First-principles data

Task: estimate the PBEsol on HSE06 geometries result for the (B_Ga–F_i) defect complex in GaN (charge 0, spin 1/2, about Cs symmetry, nucleus: Ga with 4 N at 1.90 to 1.96 Å, 4.41 Å from the atom with the most spin, mean of 2 alike).
Answer: ⁶⁹Ga quadrupolar coupling constant CQ 6.65 MHz and spin-up minus spin-down electron count in the atom's Voronoi cell 0.007 electrons